Simulation summary

Within G₀W₀@r2SCAN, before the exciton, Cs2Mo3O10 (space group C2/c, #15) is found to have a calculated fundamental gap from G0W0 without electron–hole interaction of 5.94 eV.
Within G₀W₀@r2SCAN, before the exciton, BaSc2Te4 (space group Pnma, #62) is found to have a calculated fundamental gap from G0W0 without electron–hole interaction of 1.45 eV.